Calculated properties

| Crystal | System | Functional | Remark | Result |
|---|---|---|---|---|
| Cr on free-standing pristine 1L h-BN under +2% biaxial strain (tensile) | relaxed adsorption geometry | r2SCAN+rVV10 | this method missed its lab check | normal distance to the central plane of the 2D layer 2.57 Å |
| single Pb atom on free-standing ML 1T-HfS2 with a top-bottom S vacancy pair at the shortest possible separation | at the saddle point for penetration through the sheet | r2SCAN+rVV10 | - | normal distance to the central plane of the 2D layer 0.00 Å; Bader effective charge of Pb, positive for electron loss -0.56 e; d_min(Pb–Hf) 2.67 Å; distortion energy of the sheet 1.95 eV |